Simulation summary

When Rh₂CuAl [#99] is calculated with LDA, the volume per atom is 12.7 A^3/atom.